First-principles data

Crystal  Case  Method  Remark  C_Q(¹⁷O) [MHz]  Site spin magnetisation (Voronoi-cell integration) [electrons]
m-hafnium dioxide  sulfur-strontium pair (S_O–Sr_Hf), charge -1, spin 1/2, on the O site with 3 Hf at a mean 2.08 Å, about C1 symmetry, nucleus: O with 4 Hf at 2.14 to 2.29 Å, 2.91 Å from the atom with the most spin  r²SCAN on HSE06 geometries  this charge is never the stable one  -0.99  0.014